DFT results

compound	space group	case	functional	remark	result
one additional Ar atom incorporated in an amorphous TiN matrix	-	in one cell, at the highest saddle of the easiest endless path, with nearby atoms N 2.36, N 2.37, Ti 2.37, Ti 2.39, Ti 2.48, N 2.55, N 2.60, Ti 2.72 Å away	r²SCAN	a learned potential made the glass	q_Bader(Ar) -0.17 e; approximate partial molar volume of argon (per atom) 22.1 Å³; maximum host-atom displacement d_max (found for titanium) 1.23 Å
amorphous Zr2Al2O7	-	one Ar atom, at one cell's bottleneck, in a ring of 6 Zr and 6 O atoms, centred 1.05 Å from the nearest atom of the undisturbed glass, closest contact Ar to O 2.49 Å, at the transition state	r²SCAN+rVV10	a learned potential made the glass; bonds of the glass change; one of the path's saddles is unconfirmed, so the barrier may be too low; a lower path may be missing	q_Bader(Ar) -0.04 e; greatest distance moved by any atom of the glass 1.65 Å; strain energy E_strain of the host glass 4.72 eV; strain energy not recovered on removing the gas 0.20 eV
Ti2N	P4_2/mnm	Ar hopping between interstitial positions, highest saddle point for 3D diffusion, Ar coordinated by 6 Ti and 6 N, host N displaced from lattice sites	r²SCAN	-	Ar Bader charge -0.35 e; Ar Bader volume 14.1 Å³
Y2Si2O7 in the amorphous state	-	one Ar atom, at one cell's bottleneck, in a ring of 2 Y, 3 Si and 5 O atoms, centred 1.68 Å from the nearest atom of the undisturbed glass, closest contact Ar to O 2.43 Å, at the transition state	r²SCAN+rVV10	a learned potential made the glass	q_Bader(Ar) -0.03 e; greatest distance moved by any atom of the glass 0.97 Å; strain energy E_strain of the host glass 1.64 eV